First-principles data

| Formula | Symmetry | Functional | Remark | Result | observed |
|---|---|---|---|---|---|
| tetragonal zircon VBiO4 | - | r2SCAN shifted to the HSE06 gap | - | index of refraction at 589 nm for light polarized perpendicular to the c-axis 2.28; refractive index n_c at 589 nm 2.57 | VBiO4 (phase not stated): refractive index 2.45 (single crystal, at 670 nm, mean refractive index) |
| In-Sn compound In3Sn | P4/mmm, #123 | r2SCAN | - | ε′(633 nm) -40; imaginary part of the dielectric function at 633 nm 20 | - |
| TiAl3-type InPd3 | - | r2SCAN | metallic, and in good metals electrons carry most of the heat | electronic thermal conductivity from the Wiedemann–Franz law at 300 K 170 W/m·K; bulk-to-shear modulus ratio 3.34; longitudinal sound velocity 4.47 km s⁻¹; v_t 2.07 km s⁻¹; average acoustic velocity 2.33 km s⁻¹; θ_Debye 275 K; minimum lattice thermal conductivity 0.75 W/m·K | - |
| Ta-Mn-Al compound TaMn5Al4 | P4/mmm, #123 | r2SCAN | - | Fermi-level density of states g(E_F) in the presence of SOC 0.39 per eV per atom; E_coh with spin-orbit coupling 4.05 eV per atom | - |
| Mg-Ag-Sn compound MgAg6Sn | P4/mmm, #123 | r2SCAN | - | small-sphere absorption in water over the 400–700 nm range 20 μm²/μm³; small-sphere absorption in water over the 700–1350 nm range 2.5 μm²/μm³ | - |
| Ca-Ni-Zn compound CaNi2Zn10 | Fmmm, #69 | r2SCAN | - | small-sphere absorption in water over the 400–700 nm range 14 μm²/μm³; small-sphere absorption in water over the 700–1350 nm range 3.6 μm²/μm³ | - |
| titanium niobium aluminum carbide TiNbAlC | P-6m2, #187 | r2SCAN | - | mean Bader basin volume V_Bader of Ti 10.0 Å3; mean Bader basin volume V_Bader of Nb 14.5 Å3; mean Bader basin volume V_Bader of Al 20.2 Å3; mean Bader basin volume V_Bader of C 11.9 Å3 | - |
| MgAu4Zn2In | R-3m | r2SCAN | - | Fermi-level density of states g(E_F) in the presence of SOC 0.26 per eV per atom | - |
| V-Ir compound VIr7 | Fm-3m, #225 | r2SCAN | - | interband contribution to ε_2 at 0.5 eV 111; interband contribution to ε_2 at 0.75 eV 108; interband contribution to ε_2 at 1 eV 63; interband contribution to ε_2 at 1.25 eV 48; interband contribution to ε_2 at 1.5 eV 44; interband contribution to ε_2 at 2 eV 41 | - |
| Y-Cr-Ni compound Y2Cr2Ni15 | R-3m, #166 | r2SCAN | - | main component V_zz of the EFG tensor at Y 4.92 ×10²¹ V/m²; η_Q(Y) 0.00; main component V_zz of the EFG tensor at Cr 3.98 ×10²¹ V/m²; η_Q(Cr) 0.00; size of the Cr NMR quadrupolar coupling C_Q 14.4 MHz; highest-frequency Cr NQR line 7.21 MHz | - |
| Mg-Au-In compound Mg2Au2In | P4/mbm, #127 | r2SCAN | - | mean Bader basin volume V_Bader of Mg 6.1 Å3; mean Bader basin volume V_Bader of Au 30.4 Å3; mean Bader basin volume V_Bader of In 24.5 Å3 | - |
| Pd2Y2B2CN | P4mm, #99 | r2SCAN | - | shear modulus μ 86.2 GPa; elastic modulus 221 GPa; Poisson ratio 0.28; ρ_calc 6.86 g/cc; inverse volume compressibility 168 GPa; universal anisotropy factor A_U 0.31 | - |
| ZrTaCo | Fmmm | r2SCAN | - | Fermi-level density of states g(E_F) in the presence of SOC 0.77 per eV per atom; E_coh with spin-orbit coupling 6.06 eV per atom | - |
| C9H6O3W | P21/m | r2SCAN with spin–orbit coupling | - | r2SCAN+SOC band gap 2.85 eV | - |
| Cr2Zn2Al7 | C2/m | r2SCAN | - | K_0 95 GPa | - |
| ScCaBO4 | P21/m, #11 | r2SCAN | - | E(VB) − E(VB−1) 0.62 eV | - |